First-principles data

1. AgC5O3NH4S (C2, No. 5): DFT (r2SCAN) bandgap (r2SCAN, SOC not included) 2.53 eV
2. LiMn2F6 (C2): r2SCAN+U nearest-neighbour Mn–F distance 1.87 Å, nearest-neighbour Li–F distance 1.94 Å
3. Ni6GaSb (P4/mmm, No. 123): DFT (r2SCAN) ⟨V_Bader⟩(Ni) 11.2 Å3, ⟨V_Bader⟩(Ga) 11.2 Å3, ⟨V_Bader⟩(Sb) 15.7 Å3
4. FrHPo (Amm2, No. 38): r2SCAN+rVV10 g(EF) 0.47 per eV per atom
5. SrW6S8 (R-3, No. 148): DFT (r2SCAN) optical absorption per unit volume of a small spherical particle in water between 400 and 700 nm 5.9 μm²/μm³, optical absorption per unit volume of a small spherical particle in water between 700 and 1350 nm 2.4 μm²/μm³
6. Ba4Pd4Ga (P42/n): DFT (r2SCAN) intraband plasma frequency 2.00 eV, root mean square (RMS) electron velocity on the Fermi surface 2.78 ×10⁵ m/s, electrical resistivity times electron MFP 36.6 ×10⁻¹⁶ Ω m², minimum unscreened plasma frequency 1.96 eV, maximum plasma frequency 2.08 eV, ρλ product along the best axis 35.3 ×10⁻¹⁶ Ω m²
7. CoInGa2O6 (C2/c): r2SCAN+U electron m* at 3° relative to [101] 9.6 m0
8. Ba2AgInTe5 (Cmc21, No. 36): r2SCAN+rVV10 number of 5p electrons per indium atom in filled states 1.8, number of 5s electrons per tellurium atom in filled states 1.8, occupied Te 5s band center relative to the valence band maximum -10.59 eV, number of 5p electrons per tellurium atom in filled states 4.8, occupied Te 5p band center relative to the valence band maximum -2.03 eV
9. CdPtF6 (P-31c, No. 163): DFT (r2SCAN) E_hull 0.0 meV atom⁻¹, E_coh 3.42 eV atom⁻¹, ρ_calc 6.37 g cm⁻³, ΔEf with SOC -1.939 eV atom⁻¹ [observed: CdPtF6 (LiSbF6 type, R-3): density = 6.28 g/cm³ (powder)]
10. CaIn7 (Fm-3m, No. 225): DFT (r2SCAN) nearest-neighbour Ca–In distance 3.33 Å, first-neighbor distance r(In–In) 3.33 Å
11. C5H2N2O6U (C2/c, No. 15): hybrid DFT (HSE06) computed band gap 3.61 eV
12. Ba2AuAl7 (P-4m2, No. 115): DFT (r2SCAN) first-neighbor distance r(Al–Al) 2.67 Å, nearest-neighbour Au–Al distance 2.67 Å, nearest-neighbour Ba–Al distance 3.47 Å
13. C11H7Co2N3O7 (P-1, No. 2): r2SCAN+rVV10 number of 2p electrons per nitrogen atom in filled states 3.6, occupied N 2p band center relative to the valence band maximum -5.41 eV, number of 1s electrons per hydrogen atom in filled states 0.6, occupied H 1s band center relative to the valence band maximum -7.30 eV
14. LiInSnO4 (Imma, No. 74): DFT (r2SCAN) splitting of the top two valence bands 0.00 eV
15. La4OS4Cl2 (Cmc21, No. 36): DFT (r2SCAN) electron density-of-states effective mass 2.5 m0, Nc at room temperature 1e+20 cm^-3, ΔE to next CB 0.00 eV, hole effective mass 3.5 m0, effective hole mass for density of states calculations 7.3 m0, valence band effective density of states Nv at room temperature 4.9e+20 cm^-3
16. GdPoCl (P4/nmm): r2SCAN+rVV10 electron density-of-states effective mass 0.58 m0, Nc at room temperature 1.1e+19 cm^-3, CB1–CB2 separation within the CBM spin channel 0.29 eV, hole effective mass 0.45 m0, effective hole mass for density of states calculations 0.93 m0, valence band effective density of states Nv at room temperature 2.2e+19 cm^-3